Q: What does r2SCAN+rVV10 give for the (010) ScCu3In2O6 surface (#12) (thickness t = 14.8 Å)?
A: The ionization potential is 4.30 eV.

Task: estimate the DFT-PBEsol result for the (010) surface plane of Cu2GeSe3 (copper germanium selenide) (#9) (thickness t = 11.8 Å).
Answer: ionization potential 4.93 eV